Calculated properties

gas-phase dissociation Ir(acac)(CO) → Ir(acac) + CO, acac: acetylacetonato | ωB97M-V//ωB97X-D3(BJ) (remark: not checked against measurements; far from the other functionals) | bond dissociation energy at 0 K 2.90 eV
cubic zinc-blende AlN with 8.33% of the cations substituted by Ca and 8.33% by Ge, unstressed, disorder represented by a single Al40Ca4Ge4N48 quasirandom cell | GGA-PBEsol (remark: the same calculation in HSE06 missed its lab check) | calculated band gap (counting any defect levels) 2.16 eV